DFT results

At the r2SCAN+rVV10 level, trigonal PtWS3Se in P3m1, no. 156 shows a density of states within about 0.2 eV of the Fermi level of 0.150 states/eV per atom.

According to DFT-PBEsol, tetragonal GaAuCuBO4 in I-4, no. 82 has a density of states within about 0.2 eV of the Fermi level of 0.633 states/eV per atom.

At the WC level, orthorhombic Zr2Fe2Al intermetallic in Immm, no. 71 (+3% uniaxial strain parallel to [100]) shows a density of states within about 0.2 eV of the Fermi level of 0.751 states/eV per atom.

At the HSE12s level, orthorhombic Ag2CuAl intermetallic in Imm2, no. 44 shows a density of states within about 0.2 eV of the Fermi level of 0.222 states/eV per atom and a mean Fermi velocity of 12.80 10⁵ m/s.